LiSi$_{2}$O$_{3}$N (space group Pc) | evGW0 from r2SCAN | E$_{g}$^dir (evGW₀) 8.11 eV
ordered Hg$_{0.5}$Zn$_{0.5}$S (space group Pna2$_{1}$) | r2SCAN+rVV10 | bulk modulus B 71 GPa
γ-Ca2SiO4 (space group Pnma) | DFT (r2SCAN) | net magnetization 0.00 Bohr magnetons per atom
Zr$_{4}$TaWTc$_{4}$C$_{5}$(001) surface (space group Pma2) | DFT (PBEsol) | surface energy per unit area 2.01 J/m2